Q: What does HSE06 on r2SCAN geometries give for c-Ge (Fd-3m) containing 1.4×10²¹ Ga atoms per cm³ on lattice sites (3.12 at.%) (periodic neutral impurities, r2SCAN lattice of the undoped host, spin-orbit coupling neglected, conduction band minimum taken at the L point) (remark: not checked against measurements)?
A: The shift with doping of the lowest-lying state of the split conduction band minimum (CBM) is 0.048 eV, the spectral weight of the lowest CBM-derived level is 74 %, the doping-induced energy shift of the second level from the bottom of the split CB edge manifold is 0.284 eV and the spectral weight of the second-lowest sublevel of the split CBM is 23 %.

Task: estimate the rev-vdW-DF2 result for subsurface interstitial B under the Al-terminated RuAl(100) surface (1.4 B atoms/nm², most stable site up to 2.15 Å deep) (remark: this method missed its lab check on pure metals; metastable, as a structure with a displaced host atom lies lower).
Answer: E_abs(B) vs. BH3(g) − 3/2 H2(g) (exothermic if < 0) 0.33 eV and energy difference ΔE with respect to B at the surface adsorption site -0.26 eV